Calculated properties

We ran r2SCAN ΔSCF on the selenium-oxygen pair (Se_{Si}–O_{i}) in Si (charge 0, atom: Si with 1 O at 1.61 Å, 2 Si at 2.32 Å and 1 Se at 2.43 Å, 1.6 Å from the defect) (remark: such values missed their lab check; one k-point can split like atoms by about 0.3 eV; the frozen core may make Si's shifts 10 to 20% too large; less sure, as charge may have moved towards the hole) and found that its binding-energy shift of the Si 2p photoemission peak from its position in the defect-free material is 1.10 eV and its ΔEB(Si 2p) due to final-state effects (vs. the pristine host) is -0.04 eV.
When Mo impurity in tetragonal Al3Ru2 in I4/mmm, #139 (Δμi ≤ 0 and vacancy E_f ≥ 0 as the only bounds on the rich limits, no limits from other compounds) is calculated with DFT-r2SCAN (remark: this method missed its lab check; this route is in doubt), the equilibrium activation energy Q for diffusion via Ru vacancies in the Ru-rich limit, measured from its lowest-energy site is 7.71 eV and the Q (V_Ru mechanism, equilibrium, Al-rich, from the most stable site) is 3.64 eV.
We ran RPBE//r2SCAN+rVV10 on the reaction B-N-H* + BCl3 → B-N-BCl2* + HCl (next cycle's ligand exchange; following N-H* + BCl3 → N-BCl2* + HCl and then N-BCl2* + NH3 → N-BCl(NH2)* + HCl and then N-BCl(NH2)* + NH3 → N-B(NH2)2* + HCl; the grafted B is bonded to one NH of the surface) on β-Si3N4(0001) with 6.0 NH2 and 6.0 NH per nm² (1.50 nm² cell) (remark: r2SCAN+rVV10 missed its lab check on barriers) and found that its activation energy from the adsorbed state is 0.35 eV, its transition-state energy relative to the separated reactants is -0.35 eV, its E(TS) − E(adsorbed products) is 0.27 eV and its effective activation barrier E_eff (maximum height of any state above any preceding state, desorption included) is 0.35 eV.
We ran DFT-HSE06 on Al on Zr's site next to Al on Zr's site in HfZrO4 in Pc (polar orthorhombic phase, Hf and Zr in alternate (001) planes, charge -1, spin 1/2, about C1 symmetry, nucleus: O with 1 Al at 1.87 Å and 1 Hf at 2.21 Å, with the most spin) (remark: this charge is never the stable one) and found that its smallest-magnitude principal value of the ¹⁷O hyperfine tensor is 67.0 MHz, its intermediate-magnitude principal value of the ¹⁷O hyperfine tensor is 67.5 MHz, its largest-magnitude principal value of the ¹⁷O hyperfine tensor is -281 MHz and its A_iso^core(¹⁷O) is 99.4 MHz.
When the Si primary knock-on atom (PKA) in O2Si (α-quartz structure, PKA coordinated by 4 O, 180-atom supercell, T = 0 K, recoil direction ~3° from [10-10] and 50° from the direction to a bonded neighbor, impact parameter 1.0 Å to the O atom 4.0 Å ahead, single trajectory at a PKA energy of 35.7 eV) is calculated with r2SCAN molecular dynamics, the potential energy relative to the perfect crystal at 37.56 fs is 26.70 eV, the potential energy relative to the perfect crystal at 56.36 fs is 24.89 eV, the potential energy relative to the perfect crystal at 82.23 fs is 23.12 eV, the potential energy relative to the perfect crystal at 124.34 fs is 19.36 eV, the potential energy relative to the perfect crystal at 185.31 fs is 18.30 eV and the potential energy relative to the perfect crystal at 276.85 fs is 15.51 eV.
We ran DFT-r2SCAN on the (10-10) face of hexagonal B2Zr in P6/mmm, #191 (AlB2-type structure, 16.5 Å thick slab, stepped surface, 3.17 × 7.10 Å cell, B atom 0.52 Å below the topmost atom) (remark: r2SCAN probably overstates the clean faces' magnetism) and found that its Bader effective charge Q is -0.20 e, its nearest-neighbor B-B distance is 1.666 Å and its atomic moment μat is 0.03 μ_B.
We ran LAK on r2SCAN geometries on an O atom (bonded to 3 In and 1 Ga at 1.86 to 2.34 Å) in amorphous In-Ga oxide (In:Ga = 1:2) (defect-free, quenched sample 7) (remark: such values missed their lab check; a learned potential made the glass) and found that its nuclear quadrupole coupling constant C_Q of ¹⁷O is -2.31 MHz.
When a Zn atom (bonded to 4 O; 2.90 Å from the defect) at interstitial H (charge -1; as a hydroxyl; nearest metals In at 2.6 Å, In at 2.6 Å, In at 2.7 Å, Zn at 2.9 Å and In at 2.9 Å) in amorphous ternary oxide containing indium and zinc in a mole ratio of 5 to 1 is calculated with DFT-r2SCAN (remark: such values missed their lab check; a learned potential made the glass; it may ionize in a larger cell; metals trap two of the electrons, and in HSE06 such forms are almost never as stable as charge +1; includes a lasting rearrangement of the glass), the C_Q (e²qQ/h) of ⁶⁷Zn is 19.6 MHz and the electric field gradient asymmetry parameter is 0.82.
We ran HSE06 on r2SCAN geometries on a Ga atom (bonded to 4 O; 2.87 Å from the defect) at interstitial H (charge -1; as H on metal; nearest metals In at 1.7 Å, Ga at 2.4 Å, Ga at 2.9 Å, In at 2.9 Å and In at 3.2 Å) in amorphous In-Ga-Zn oxide (In:Ga:Zn = 3:1:1) (remark: such values missed their lab check; a learned potential made the glass; usually not the lowest form at this charge) and found that its ⁷¹Ga quadrupolar coupling constant C_Q is -12.5 MHz.
When the gas-phase formation of GeH3OOH and H2 from GeH4 and H2O2 by protonolysis is calculated with ωB97X-D3(BJ), the Ge-O bond length in the first product (bond formed by the reaction) is 1.81 Å, the Mayer's bond order for the new germanium-oxygen bond in the first-listed product is 0.97, the Hirshfeld charge of Ge in the first product is 0.37 e, the internuclear distance R(H–H) of the bond created in the second product is 0.76 Å and the Mayer bond order (MBO) of the H–H bond formed in the second product is 1.00.
We ran RPBE on an isolated Pd atom adsorbed at the B-type ledge of Hf(0001) (triangular microfacet geometry) (remark: the program warned about an electronic state) and found that its energy change on moving from the terrace to the foot of the step is -0.192 eV.
When the magnesium-hydrogen pair (Mg_{Al}–H_{i}) in α-Al2O3 (spin magnetic moments of 1 and 0 μB in charge states +1 and 0, respectively, metastable in charge state +1) is calculated with DFT-HSE06 (remark: one charge is never the lowest (negative U); from an extrapolated curve; such barriers missed their lab check, and real ones can be far lower), the classical hole capture barrier at charge 0 from the configuration coordinate diagram is 0.20 eV and the non-radiative hole-capture barrier by Marcus theory, starting from charge state 0 is 0.22 eV.
We ran RPBE//rev-vdW-DF2 on the reaction RuCp2(g) + CH3OH(g) → Ru(s) + 2 CpH(g) + HCHO(g) (remark: this method missed its lab check, putting depositions too far uphill) and found that its reaction free energy at 200 °C with each gas at 1 bar is 0.07 eV and its reaction free energy at 300 °C with each gas at 1 bar is -0.12 eV.
We ran DD-r2SCAN on B on Si's site next to interstitial C in 4H-SiC in P63mc (in its lowest form at each charge) (remark: not checked against measurements) and found that its Ω_rel at q = 0 is 2.9 Å3, its slope of the defect formation energy versus biaxial strain in the (001) plane (tensile positive) for charge state 0 is -89 meV/%, its strain sensitivity of the defect formation energy under [100] uniaxial tensile stress, signed minimum over orientations (q = 0) is -100 meV/% and its dE_f/dε for uniaxial stress ∥ [100] (ε > 0 in tension, q = 0, max. over orientations) is 94 meV/%.
We ran ωB97M-V/SMD//B3LYP-D4 on the first intermediate in the aqueous cleavage of the Si-O bond of Si(OH)2F-OSi(OH)3 (a cluster model of SiO2) by water (1 further explicit water, in pure water, associative path; at this point: adduct) and found that its WBI(Si–O_leaving) is 0.68, its intrinsic atomic orbital (IAO) charge on the Si center is 1.95 e and its intrinsic atomic orbital (IAO) charge of the departing oxygen is -1.03 e.
When polar orthorhombic (Pca21) Hf0.5Zr0.5O2 with Gd on 12.5% of the cation sites and compensating vacancies on 3.12% of the O sites (clamped to the polar phase's (001) plane at +2% biaxial strain, in its own lowest orientation, one quasi-random Hf14Zr14Gd4O62 cell) is calculated with HSE06 on r2SCAN+rVV10 geometries (remark: not checked against measurements; 4f levels left out), the energy of the highest filled state with respect to the polar Pca2_1 film's, with the anions as the alignment reference is -0.02 eV and the lowest unoccupied level relative to that of the polar Pca21 film, aligned at the anions is 0.04 eV.